Simulation summary

[r2SCAN] YPd₄As₂ (P4₂/mnm): plasma frequency = 3.70 eV, rms Fermi velocity = 4.42 ×10⁵ m/s, resistivity times mean free path = 17.6 ×10⁻¹⁶ Ω m², lowest plasma frequency = 3.02 eV, highest plasma frequency = 4.79 eV, resistivity times mean free path along best axis = 11.0 ×10⁻¹⁶ Ω m²
[r²SCAN+U] Mn3SnO6 (Pc): elastic constant (C44) = 62.6 GPa, elastic constant (C55) = 77.4 GPa, elastic constant (C66) = 86.3 GPa, elastic constant (C15) = 3.9 GPa, elastic constant (C25) = -7.3 GPa, elastic constant (C35) = -0.4 GPa
[r2SCAN] Ta₅Nb₂Co₆ (R-3m): field gradient Vzz (Nb) = 13.4 ×10²¹ V/m², field gradient's asymmetry (Nb) = 0.01, quadrupole coupling size (Nb) = 104 MHz, highest NQR line (Nb) = 17.3 MHz, field gradient Vzz (Co) = 1.39 ×10²¹ V/m², field gradient's asymmetry (Co) = 0.90
[r2SCAN] Sr₃InRhO₆ (R-3c): elastic constant (C11) = 199 GPa, elastic constant (C12) = 77.2 GPa, elastic constant (C13) = 70.4 GPa, elastic constant (C33) = 258 GPa, elastic constant (C44) = 61.2 GPa, elastic constant (C14) = 10.6 GPa
[r2SCAN] SrCuAu (P-6m2): quadrupole coupling size (Cu) = 28.2 MHz, highest NQR line (Cu) = 14.1 MHz
[r2SCAN] YVFe₁₁ (Imm2): log moment slope with log volume = 0.69, hydrostatic bulk modulus = 142 GPa
[r²SCAN shifted to the HSE06 gap] Rb4MgF6 (R-3c): onset of direct absorption at 1 per μm = 7.78 eV, theoretical onset above band gap = 0.06 eV, onset of direct absorption at 10 per μm = 9.69 eV, direct absorption at 589 nm = 0.00 per μm, efficiency of an ideal solar cell 0.5 μm thick by direct absorption = 0.0 %
[r2SCAN] Au5In3 (Cmmm): absorption of a small sphere in water (400 to 700 nm) = 12 μm²/μm³, absorption of a small sphere in water (700 to 1350 nm) = 2.0 μm²/μm³